r2SCAN+rVV10 predicts that NaBiS2 in C2/m has a volume per atom of 23.2 Å^3/atom.

r²SCAN predicts that CoSi4 in R-3m has a crystal density of 3.79 g/cm^3, an atomisation energy per atom of 4.81 eV atom⁻¹ and a N(E_F) of 0.364 per eV per atom.